Simulation summary

wurtzite aluminium nitride, Al-site Hf paired with Al-site Be, charge -1, spin 1/2, about C1 symmetry, nucleus: Al with 4 N at 1.87 to 1.92 Å, 2.97 Å from the atom with the most spin / DD-PBE0 on HSE06 geometries (remark: the isotropic part lacks core polarization) / isotropic ²⁷Al hyperfine coupling a 4.07 MHz / axial ²⁷Al hyperfine coupling b (A∥ = a + 2b) 6.04 MHz
α-aluminum(III) oxide [R3̄c], O-site F paired with Al-site C, charge +1, spin 1/2, about C1 symmetry, nucleus: Al with 6 O at 1.76 to 2.17 Å, 3.14 Å from the atom with the most spin / DD-PBE0 on HSE06 geometries (remark: the isotropic part lacks core polarization) / isotropic ²⁷Al hyperfine coupling a 12.2 MHz / axial ²⁷Al hyperfine coupling b (A∥ = a + 2b) 1.32 MHz